First-principles data

adsorbed Rh(PF3) on Rh(111)
functional: r2SCAN+rVV10//rev-vdW-DF2
remark: the same calculation in rev-vdW-DF2 missed its lab check; some starts fell apart, so it may be short-lived; the slab's lower magnetic state isn't used
formation energy (against Rh(s), HF(g), PH3(g) and H2(g)): -1.91 eV